compound; case; method; remark; ¹⁷O quadrupole coupling constant (C_Q) [MHz]
underdense amorphous InGaZnO4 of density 4.75 g/cm³; "O atom (bonded to 4 Zn; 2.64 Å from the defect) at an O vacancy holding one H (charge -1; as H on metal; the missing O was bonded to 2 In and 1 Zn; nearest metals In at 2.1 Å, In at 2.1 Å, Zn at 2.2 Å, Zn at 2.7 Å and Zn at 3.6 Å)"; LAK on r2SCAN geometries; "such values missed their lab check; a learned potential made the glass; metals trap two of the electrons, and in HSE06 such forms are almost never as stable as charge +1"; -2.83